Simulation summary

tetragonal Pt2NiAl3 [P-4m2, #115], Pt-site Ga, 1 out of 8 by PET-MAD-S 1.6 (machine-learned potential) => substitution energy 1.8 eV
cubic K2HfPoO6 [Fm-3m, #225], neutral K vacancy, 30-site supercell, all Δμ = 0 relative to the elemental phases by AM05 (remark: doubtful: it includes the strain energy of another functional's geometry) => formation energy 4.5 eV
hexagonal Zr4InGeN2 [P-6m2, #187] by PBEsol => density of states within about 0.4 eV of the Fermi level 0.432 states/eV per atom
TiMoAlC [P63mc] by PET-OMAD-S (machine-learned potential) => bulk modulus 160 GPa